Calculated properties

Crystal, System, Method, Remark, Result
"amorphous mixed oxide of indium, gallium and zinc in the atomic proportions 3:1:1", "Zn atom (neighbours O at 1.93, 2.06, 2.07 and 2.08 Å; nearest metal In at 3.06 Å; 3.12 Å from the defect) at an O vacancy holding one H (charge 0; as H on metal; the missing O was bonded to 2 In and 2 Zn; nearest metals Zn at 1.9 Å, In at 2.3 Å, In at 2.3 Å, Zn at 2.5 Å and Zn at 3.1 Å)", HSE06 on r2SCAN geometries, not checked against measurements; a learned potential made the glass; it may ionize in a larger cell; the isotropic part lacks core polarization; this form is never the stable one in HSE06, isotropic part of the ⁶⁷Zn hyperfine interaction 82.0 MHz; smallest-magnitude ⁶⁷Zn A-tensor principal component 78.0 MHz; intermediate-magnitude principal component of the zinc-67 hyperfine interaction 79.5 MHz; ⁶⁷Zn hyperfine coupling A_zz (largest-magnitude principal value) 88.6 MHz
abstraction reaction RuCl2(CO)3 + SiCl3 → RuCl(CO)3 + SiCl4 in the gas phase, -, ωB97X-D3(BJ), -, length of the reacting Ru–Cl bond in the first reactant 2.31 Å; Mayer bond order (MBO) of the reactive Ru–Cl bond in the first reactant 0.95; Hirshfeld partial charge on the Ru atom of the first reactant 0.39 e